Relaxed structures from a DFT study of Sn on Ga's site at the As core of the 90° Shockley partial in GaAs (F-43m)

They can include metastable forms and reference structures, such as a clean host or a free molecule. Learned potentials proposed many of the starting structures, and made any amorphous part.

The defect in the dipole's cell (As288Ga287Sn, charge -3), relaxed in r2SCAN:
576
Lattice="19.6274 -19.6999 0.0151 21.968 19.6999 -0.0305 0 0 16.0337" pbc="T T T"
Ga 22.73 -16 0.039
As 15.684 -13.538 0.033
As 22.626 -13.544 0.022
Ga 18.005 -12.715 0.033
Ga 24.905 -12.685 0.006
As 17.967 -10.252 0.02
As 10.977 -10.247 0.031
Ga 13.312 -9.417 0.009
Ga 20.286 -9.436 0.012
As 20.316 -6.977 0.005
Ga 8.593 -6.116 0.03
Ga 15.698 -6.138 0.006
As 8.506 -3.659 0.034
As 15.823 -3.682 -0.002
As 36.189 -3.721 0.039
Ga 31.759 -2.999 0.033
Ga 3.821 -2.873 0.044
Ga 18.182 -2.865 -0.003
As 18.524 -0.421 -0.005
As 7.638 2.88 -0.004
Ga 37.79 3.699 0.028
Ga 16.645 3.763 -0.009
As 30.594 6.097 -0.001
As 16.712 6.198 -0.009
As 23.585 6.158 -0.011
Ga 19.005 7.007 -0.01
Ga 25.919 6.967 -0.01
Ga 32.922 6.963 -0.02
As 25.948 9.431 -0.001
As 19.02 9.453 -0.002
Ga 14.431 10.234 -0.002
Ga 21.322 10.267 -0.003
Ga 28.273 10.256 0.006
As 14.396 12.665 0.02
As 21.284 12.717 0.007
As 28.247 12.722 0.004
Ga 16.665 13.537 0.007
Ga 23.585 13.538 0.006
As 23.488 15.991 0.014
Ga 18.833 16.806 0.02
As 20.447 -16.832 0.053
As 3.503 -0.419 0.123
As 38.204 -0.437 0.054
Ga 35.822 0.255 0.132
Ga 1.175 0.412 0.09
Ga 7.921 0.399 0.073
As 32.252 -0.682 0.301
Ga 13.886 0.627 0.271
Ga 11.648 0.617 1.311
As 12.239 -3.567 1.862
As 28.687 -0.49 1.887
Ga 24.318 0.414 1.925
As 10.975 2.938 1.9
Ga 8.71 7.02 1.944
As 19.173 -13.54 2.036
As 26.052 -13.504 1.994
Ga 14.509 -12.735 2.044
Ga 21.476 -12.72 2.024
As 14.468 -10.253 2.026
As 21.435 -10.264 2.014
As 28.31 -10.252 1.977
Ga 30.621 -9.487 1.983
Ga 9.811 -9.389 2.04
Ga 16.804 -9.43 2.027
Ga 23.736 -9.436 2.005
As 30.609 -7.068 1.975
As 16.835 -6.962 2.025
As 23.755 -6.987 1.997
As 9.826 -6.896 2.029
Ga 19.172 -6.15 2.011
Ga 26.061 -6.179 1.981
Ga 12.175 -6.05 1.955
As 19.295 -3.691 2.012
As 26.139 -3.729 1.971
Ga 21.634 -2.858 1.989
Ga 28.448 -2.943 1.952
Ga 14.679 -2.806 1.982
As 21.954 -0.41 1.981
Ga 17.494 0.418 2.024
Ga 39.307 0.397 2.049
As 31.564 2.692 2.042
As 4.25 2.869 2.028
As 17.717 2.876 1.995
As 24.637 2.864 1.972
Ga 27.02 3.647 1.971
Ga 20.022 3.707 1.994
Ga 6.5 3.756 1.976
Ga 13.217 3.83 1.965
As 27.09 6.126 1.987
As 13.275 6.247 1.99
As 20.128 6.163 1.995
As 34.103 6.157 2.021
Ga 29.435 6.937 2.016
Ga 15.578 7.003 1.995
Ga 22.441 6.987 1.995
As 15.581 9.434 2
As 22.473 9.444 2.003
As 29.461 9.428 2.009
Ga 17.867 10.27 2.002
Ga 24.789 10.268 2.004
As 17.821 12.714 2.009
As 24.764 12.728 2.013
Ga 20.112 13.531 2.01
Ga 27.08 13.565 2.015
As 20.007 15.976 2.018
Ga 22.286 16.81 2.014
As 22.003 19.269 2.03
As 16.992 -16.837 2.063
Ga 19.29 -15.998 2.055
Ga 32.89 -6.233 2.052
As 32.852 -3.815 2.065
As 5.035 -3.674 2.054
Ga 7.351 -2.793 2.084
Ga 35.079 -2.825 2.054
As 15.206 -0.396 2.059
As 34.629 -0.425 2.136
Ga 31.024 0.225 2.124
Ga 4.681 0.422 2.107
Sn 34.148 3.482 2.055
As 7.06 -0.338 2.226
As 11.757 -0.359 3.638
As 29.46 -3.905 3.945
Ga 11.19 -2.747 3.923
Ga 27.664 0.347 3.919
Ga 9.865 3.808 3.931
As 9.853 6.237 3.939
Ga 22.734 -16.001 4.048
As 22.622 -13.548 4.03
Ga 18.011 -12.715 4.04
Ga 24.912 -12.722 4.013
As 10.976 -10.253 4.042
As 17.972 -10.256 4.028
As 24.865 -10.276 4.006
Ga 27.161 -9.472 3.986
Ga 13.303 -9.388 4.025
Ga 20.289 -9.439 4.018
As 20.319 -6.983 4.011
As 27.154 -7.042 3.985
As 13.319 -6.898 3.995
Ga 29.464 -6.312 3.975
Ga 22.632 -6.154 3.999
Ga 15.675 -6.108 4.028
Ga 8.672 -6.003 4.042
As 22.743 -3.701 3.99
As 36.216 -3.721 4.041
As 15.77 -3.641 4.033
As 8.704 -3.496 4.049
Ga 3.788 -2.88 4.046
Ga 25.06 -2.881 3.975
Ga 18.152 -2.847 4.013
As 25.337 -0.431 3.966
Ga 35.957 0.284 4.017
Ga 14.054 0.402 4.046
Ga 20.852 0.422 4.012
As 28.137 2.799 4
As 14.288 2.876 3.953
As 21.153 2.874 3.993
As 7.583 2.998 4.004
Ga 16.583 3.695 3.993
Ga 23.493 3.697 3.982
Ga 37.804 3.704 4.04
As 16.683 6.149 3.998
As 30.589 6.084 4.041
As 23.598 6.161 3.992
Ga 12.143 7.03 3.992
Ga 18.981 6.98 3.999
Ga 25.933 6.979 3.991
As 19.005 9.434 4.004
As 12.134 9.451 3.989
As 25.971 9.452 4.002
Ga 14.44 10.229 4.006
Ga 21.307 10.257 4.007
Ga 28.302 10.295 4.01
As 14.416 12.652 4.02
As 21.269 12.709 4.017
As 28.308 12.781 4.011
Ga 16.679 13.538 4.019
Ga 23.57 13.532 4.015
As 23.461 15.985 4.022
Ga 18.862 16.802 4.035
As 20.445 -16.832 4.061
As 15.693 -13.538 4.052
Ga 31.703 -3.048 4.075
As 3.463 -0.424 4.052
As 18.505 -0.403 4.07
As 38.3 -0.441 4.09
Ga 1.139 0.409 4.056
Ga 30.551 3.587 4.094
Ga 32.92 6.955 4.056
As 35.527 2.77 4.178
Ga 8.089 0.612 4.309
As 31.234 -0.644 4.423
Ga 10.323 0.607 5.341
As 28.946 -0.614 5.746
Ga 28.434 -2.998 5.932
As 10.951 2.931 5.912
As 19.169 -13.542 6.05
As 26.048 -13.505 6.031
Ga 21.473 -12.723 6.037
As 21.431 -10.267 6.025
As 28.31 -10.259 5.99
As 14.483 -10.236 6.025
Ga 30.612 -9.47 6.006
Ga 9.813 -9.393 6.049
Ga 16.813 -9.425 6.03
Ga 23.732 -9.44 6.008
As 30.6 -7.05 6.001
As 16.847 -6.965 6.018
As 23.751 -6.992 6.003
As 9.826 -6.901 6.044
Ga 32.898 -6.261 6.034
Ga 19.179 -6.152 6.014
Ga 26.059 -6.193 5.99
Ga 12.171 -6.051 6.02
As 5.007 -3.703 6.038
As 19.302 -3.697 6.005
As 26.127 -3.748 5.979
As 12.226 -3.563 6.015
Ga 21.639 -2.866 5.998
Ga 35.064 -2.889 6.046
Ga 7.309 -2.813 6.032
As 21.959 -0.418 6.004
As 34.835 -0.434 6.047
Ga 24.28 0.424 5.981
As 4.241 2.874 6.04
As 17.695 2.871 6.003
As 24.618 2.872 5.993
Ga 13.239 3.727 5.968
Ga 20.015 3.694 5.995
Ga 26.985 3.681 5.984
Ga 6.503 3.756 6.032
As 27.079 6.149 6.001
As 13.263 6.174 5.981
As 20.123 6.155 6
As 34.155 6.151 6.038
Ga 8.713 7.007 5.959
Ga 15.559 6.981 6.001
Ga 22.439 6.976 5.997
Ga 29.425 6.959 6.031
As 15.573 9.42 6.01
As 22.469 9.434 6.007
As 29.456 9.442 6.019
Ga 17.862 10.26 6.009
Ga 24.785 10.253 6.007
As 17.823 12.705 6.02
As 24.753 12.712 6.014
Ga 20.113 13.533 6.027
Ga 27.067 13.543 6.01
As 20.015 15.981 6.043
Ga 22.295 16.819 6.037
As 16.986 -16.832 6.092
Ga 19.286 -16.002 6.071
Ga 14.508 -12.707 6.052
As 32.851 -3.847 6.055
Ga 14.635 -2.776 6.06
As 6.768 -0.402 6.11
Ga 4.489 0.41 6.086
Ga 17.316 0.426 6.068
Ga 39.341 0.41 6.102
As 31.903 2.811 6.061
Ga 34.228 3.682 6.1
As 22.054 19.283 6.067
As 14.924 -0.326 6.199
Ga 32.479 0.388 6.208
As 10.209 -0.386 7.646
Ga 27.86 0.375 7.824
Ga 10.815 -2.773 7.924
As 25.456 -0.426 7.923
Ga 9.879 3.778 7.931
As 22.626 -13.544 8.041
Ga 24.905 -12.685 8.023
As 17.965 -10.254 8.039
As 24.869 -10.247 8.014
Ga 27.171 -9.45 7.993
Ga 13.309 -9.418 8.033
Ga 20.284 -9.437 8.029
As 20.315 -6.978 8.023
As 27.173 -7.017 7.996
As 13.35 -6.943 8.003
Ga 22.634 -6.153 8.01
Ga 29.474 -6.236 8
Ga 8.593 -6.114 8.049
Ga 15.697 -6.138 8.025
As 29.491 -3.814 7.968
As 15.823 -3.682 8.015
As 22.75 -3.696 8.003
Ga 18.181 -2.865 8.014
Ga 25.074 -2.867 7.982
As 18.523 -0.421 8.012
Ga 20.845 0.423 7.995
As 28.185 2.83 7.953
As 7.638 2.88 8.012
As 21.139 2.874 8.004
As 14.364 3.007 8.004
Ga 30.601 3.59 8.038
Ga 23.478 3.7 7.997
Ga 16.644 3.763 8.007
As 30.603 6.09 8.022
As 9.846 6.21 7.959
As 16.712 6.198 8.007
As 23.584 6.158 8.006
Ga 32.938 6.947 8.043
Ga 12.143 6.995 7.982
Ga 19.005 7.008 8.006
Ga 25.918 6.967 8.01
As 12.135 9.422 7.984
As 25.948 9.431 8.016
As 19.02 9.453 8.013
Ga 14.431 10.232 8.014
Ga 21.321 10.267 8.014
Ga 28.273 10.256 8.026
As 14.397 12.662 8.037
As 21.283 12.717 8.026
As 28.247 12.722 8.022
Ga 16.668 13.529 8.022
Ga 23.585 13.539 8.023
As 23.487 15.991 8.033
Ga 18.83 16.815 8.038
As 20.449 -16.832 8.076
Ga 22.731 -16 8.058
As 15.677 -13.544 8.06
Ga 17.995 -12.718 8.053
As 10.978 -10.256 8.054
As 8.506 -3.658 8.051
As 36.194 -3.733 8.055
Ga 31.764 -2.998 8.056
Ga 3.82 -2.873 8.062
As 3.504 -0.419 8.142
As 38.185 -0.429 8.076
Ga 1.177 0.412 8.114
Ga 7.921 0.399 8.09
As 35.436 2.8 8.074
Ga 37.738 3.687 8.059
Ga 35.801 0.307 8.164
As 32.222 -0.671 8.318
Ga 13.886 0.627 8.287
Ga 11.647 0.617 9.328
As 12.238 -3.567 9.879
As 28.72 -0.477 9.904
Ga 24.316 0.415 9.943
As 10.975 2.937 9.917
As 26.052 -13.505 10.011
Ga 21.473 -12.72 10.041
As 14.463 -10.267 10.043
As 21.435 -10.264 10.031
As 28.309 -10.254 9.994
Ga 30.62 -9.49 10
Ga 16.795 -9.435 10.044
Ga 23.736 -9.435 10.022
As 30.608 -7.072 9.992
As 16.833 -6.966 10.042
As 23.758 -6.985 10.014
As 9.826 -6.896 10.046
Ga 19.169 -6.152 10.028
Ga 26.064 -6.174 9.998
Ga 12.174 -6.049 9.972
As 19.293 -3.692 10.029
As 26.148 -3.724 9.988
Ga 21.632 -2.858 10.006
Ga 28.458 -2.929 9.969
Ga 14.679 -2.806 9.999
As 21.952 -0.41 9.998
Ga 17.493 0.418 10.041
As 4.252 2.869 10.045
As 17.715 2.876 10.012
As 24.638 2.865 9.988
Ga 27.023 3.646 9.987
Ga 20.019 3.708 10.011
Ga 6.502 3.756 9.993
Ga 13.217 3.829 9.982
As 27.091 6.126 10.004
As 34.103 6.052 10.037
As 13.275 6.246 10.007
As 20.126 6.165 10.012
Ga 29.44 6.934 10.033
Ga 8.71 7.019 9.96
Ga 15.578 7.002 10.012
Ga 22.439 6.987 10.012
As 15.581 9.433 10.016
As 22.472 9.444 10.02
As 29.462 9.427 10.026
Ga 17.867 10.268 10.019
Ga 24.788 10.268 10.021
As 17.822 12.711 10.026
As 24.763 12.728 10.03
Ga 20.11 13.534 10.027
Ga 27.08 13.565 10.032
As 20.003 15.98 10.036
Ga 22.283 16.812 10.032
As 21.994 19.27 10.048
As 16.983 -16.833 10.081
Ga 19.279 -15.998 10.072
As 19.171 -13.54 10.053
Ga 14.463 -12.755 10.06
Ga 9.814 -9.389 10.057
Ga 32.889 -6.238 10.067
As 32.859 -3.823 10.081
As 5.034 -3.674 10.071
Ga 7.351 -2.792 10.101
Ga 35.09 -2.842 10.068
As 34.616 -0.461 10.142
As 15.206 -0.396 10.075
Ga 31.053 0.307 10.15
Ga 4.683 0.422 10.125
Ga 39.296 0.402 10.069
As 31.716 2.728 10.065
Ga 34.164 3.527 10.063
As 7.061 -0.337 10.243
As 11.757 -0.358 11.655
Ga 11.19 -2.747 11.94
Ga 27.666 0.356 11.92
Ga 9.866 3.807 11.948
As 22.622 -13.548 12.046
Ga 24.911 -12.721 12.03
As 17.97 -10.259 12.043
As 24.865 -10.276 12.022
Ga 27.161 -9.471 12.003
Ga 13.3 -9.39 12.035
Ga 20.287 -9.44 12.034
As 20.319 -6.984 12.027
As 27.155 -7.042 12.001
As 13.319 -6.899 12.011
Ga 29.464 -6.311 11.991
Ga 22.632 -6.154 12.015
Ga 15.674 -6.108 12.044
As 29.463 -3.904 11.96
As 22.743 -3.701 12.006
As 15.769 -3.641 12.049
Ga 25.061 -2.879 11.989
Ga 18.15 -2.847 12.03
As 25.34 -0.43 11.98
Ga 35.911 0.338 12.016
Ga 20.85 0.422 12.028
As 28.151 2.802 12.009
As 14.288 2.876 11.971
As 21.151 2.874 12.009
As 7.584 2.998 12.021
Ga 16.583 3.695 12.011
Ga 23.49 3.697 11.995
Ga 37.747 3.692 12.043
As 16.683 6.149 12.015
As 9.853 6.236 11.956
As 23.598 6.161 12.008
Ga 32.936 6.939 12.027
Ga 12.143 7.029 12.009
Ga 18.981 6.981 12.017
Ga 25.932 6.979 12.004
As 12.134 9.45 12.006
As 19.004 9.434 12.023
As 25.971 9.452 12.018
Ga 14.44 10.226 12.023
Ga 21.307 10.258 12.024
Ga 28.302 10.296 12.023
As 14.415 12.648 12.036
As 21.268 12.71 12.032
As 28.308 12.781 12.027
Ga 16.679 13.531 12.037
Ga 23.569 13.532 12.031
As 23.46 15.985 12.038
As 20.446 -16.831 12.073
Ga 22.734 -16 12.063
As 15.686 -13.544 12.059
Ga 18 -12.719 12.054
As 10.978 -10.263 12.054
Ga 8.672 -6.002 12.057
As 36.216 -3.733 12.058
As 8.704 -3.495 12.065
Ga 31.707 -3.048 12.085
Ga 3.786 -2.88 12.063
As 3.462 -0.424 12.068
As 18.504 -0.403 12.087
As 38.258 -0.433 12.096
Ga 1.136 0.409 12.07
Ga 14.054 0.402 12.063
As 35.451 2.812 12.054
Ga 30.58 3.579 12.057
As 30.596 6.081 12.053
Ga 18.853 16.811 12.05
Ga 8.09 0.612 12.326
As 31.249 -0.642 12.422
Ga 10.323 0.607 13.358
As 28.947 -0.61 13.748
Ga 28.434 -2.993 13.944
As 10.951 2.931 13.93
As 26.048 -13.505 14.047
As 21.431 -10.267 14.04
As 28.309 -10.259 14.006
As 14.482 -10.237 14.037
Ga 30.612 -9.47 14.023
Ga 16.812 -9.425 14.044
Ga 23.732 -9.44 14.024
As 30.599 -7.051 14.017
As 16.846 -6.965 14.033
As 23.751 -6.991 14.019
Ga 32.898 -6.262 14.049
Ga 19.179 -6.152 14.03
Ga 26.059 -6.191 14.006
Ga 12.171 -6.051 14.034
As 19.302 -3.697 14.021
As 26.127 -3.747 13.993
As 12.226 -3.563 14.031
Ga 21.638 -2.866 14.013
Ga 7.309 -2.813 14.049
As 21.959 -0.418 14.019
As 34.826 -0.434 14.049
Ga 24.279 0.424 13.992
As 17.695 2.871 14.021
As 24.617 2.873 14.005
Ga 13.24 3.726 13.985
Ga 20.015 3.694 14.011
Ga 26.983 3.68 13.983
Ga 34.226 3.679 14.014
Ga 6.503 3.756 14.049
As 27.078 6.149 14.014
As 34.154 6.149 14.037
As 13.263 6.173 13.999
As 20.123 6.155 14.018
Ga 8.713 7.007 13.976
Ga 15.559 6.981 14.018
Ga 22.439 6.976 14.013
Ga 29.424 6.961 14.03
As 15.573 9.42 14.028
As 22.469 9.434 14.023
As 29.456 9.444 14.033
Ga 17.862 10.26 14.029
Ga 24.785 10.253 14.023
As 17.822 12.706 14.041
As 24.753 12.712 14.03
Ga 20.112 13.534 14.041
Ga 27.067 13.543 14.026
As 16.983 -16.833 14.081
Ga 19.283 -16.002 14.078
As 19.168 -13.542 14.061
Ga 14.507 -12.708 14.054
Ga 21.472 -12.723 14.052
Ga 9.813 -9.393 14.052
As 9.826 -6.901 14.058
As 32.85 -3.849 14.068
As 5.007 -3.703 14.055
Ga 35.061 -2.889 14.053
Ga 14.635 -2.776 14.077
As 6.768 -0.402 14.127
Ga 4.489 0.41 14.101
Ga 17.316 0.426 14.085
Ga 39.332 0.408 14.097
As 31.9 2.81 14.061
As 4.241 2.874 14.056
As 20.013 15.982 14.054
Ga 22.293 16.819 14.052
As 22.048 19.282 14.079
As 14.924 -0.326 14.216
Ga 32.467 0.387 14.222
As 10.209 -0.386 15.663
Ga 27.86 0.367 15.824
Ga 10.815 -2.774 15.941
As 25.454 -0.427 15.936
Ga 9.878 3.779 15.948
As 24.868 -10.247 16.031
Ga 27.171 -9.45 16.01
As 27.172 -7.017 16.012
As 13.35 -6.942 16.018
Ga 22.634 -6.153 16.026
Ga 29.474 -6.236 16.016
As 29.487 -3.813 15.981
As 22.749 -3.696 16.018
Ga 25.072 -2.868 15.996
Ga 20.847 0.423 16.011
As 28.167 2.826 15.962
As 35.501 2.759 15.959
As 21.141 2.873 16.02
As 14.364 3.007 16.021
Ga 30.568 3.604 15.998
Ga 23.48 3.7 16.011
As 9.846 6.211 15.976
Ga 12.143 6.996 15.999
As 12.136 9.423 16.001
